Computed values

Compound  Case  Theory  Remark  min. d(O–Al), adsorbate O to surface Al [Å]  min. d(H···O), H-bond with surface O-H as the donor [Å]  Largest-magnitude change in O-H bond length on adsorption (signed) [Å]
OH adsorbed on hydroxylated α-Al2O3(0001), with 5.1 terminal OH and 5.1 bridging OH per nm²  undissociated, 0.73 molecules/nm²  r2SCAN+rVV10  the gap nearly closes, so it's sensitive to the cell and method; at best metastable, as a reacted form is lower in r2SCAN+rVV10; a bond of the surface opens  1.75  1.75  -0.018